SrLa2SnO6 [R3] by HSEsol+SOC → mean electron effective mass 0.49 m_e
SrCaAu2 [Fm-3m] by PBEsol → volume 24.7 Å³/atom
Pb2SnSTeSe [C2] by r2SCAN → highest zone-centre vibration of the computed cell 176.0 cm⁻¹
BeCdSn2As4 [I-4] by r2SCAN → mean electron effective mass 0.05 m_e
HgZn3Te4 [R3m] by PBEsol → lowest optical phonon at the zone centre (negative if imaginary) 22.34 cm⁻¹
SrPdAg [P-6m2] by WC → theoretical band gap 0.00 eV
BaSrCu3O5 [Amm2] by vdW-DF3-opt2 → density of states within about 0.2 eV of the Fermi level 0.333 states/eV per atom
BaAl2O4 [P6322], +3.6% shear, axes [1-100] and [0001] by r2SCAN → mean distance to the nearest neighbour 1.891 Å, shortest distance from Ba to its first shell of neighbours 2.750 Å, longest distance from Ba to its first shell of neighbours 3.166 Å